Calculated properties

scalar-relativistic CCSD(T) gives the carbon–palladium neutral-atom pair in isolation (state: lowest found, energy reference: free atoms) (remark: not checked against measurements) a pair potential V(r) at r = 0.15 Å of 9087.7 eV, a pair potential V(r) at r = 0.2 Å of 5363.1 eV, a pair potential V(r) at r = 0.25 Å of 3379.5 eV, a pair potential V(r) at r = 0.3 Å of 2210.7 eV, a pair potential V(r) at r = 0.35 Å of 1501.3 eV and a pair potential V(r) at r = 0.4 Å of 1057.9 eV. scalar-relativistic LDA predicts that the lithium–xenon neutral-atom pair in isolation (state: lowest found, energy reference: free atoms) (remark: not checked against measurements) has a pair potential V(r) at r = 0.35 Å of 947.2 eV, a pair potential V(r) at r = 0.4 Å of 686.5 eV, a pair potential V(r) at r = 0.45 Å of 514.2 eV, a pair potential V(r) at r = 0.5 Å of 393.4 eV, a pair potential V(r) at r = 0.6 Å of 237.8 eV and a pair potential V(r) at r = 0.7 Å of 148.1 eV. scalar-relativistic Hartree-Fock gives the neon–potassium neutral-atom pair in isolation (state: lowest found, energy reference: free atoms) (remark: not checked against measurements) a pair potential V(r) at r = 2.6 Å of 0.203 eV, a pair potential V(r) at r = 2.8 Å of 0.141 eV and a pair potential V(r) at r = 3 Å of 0.107 eV. scalar-relativistic LDA gives the lithium–scandium neutral-atom pair in isolation (state: lowest found, energy reference: free atoms) (remark: not checked against measurements) a pair potential V(r) at r = 0.07 Å of 8108.7 eV, a pair potential V(r) at r = 0.1 Å of 4815.5 eV, a pair potential V(r) at r = 0.125 Å of 3401.0 eV, a pair potential V(r) at r = 0.15 Å of 2530.5 eV, a pair potential V(r) at r = 0.2 Å of 1542.9 eV and a pair potential V(r) at r = 0.25 Å of 1005.8 eV.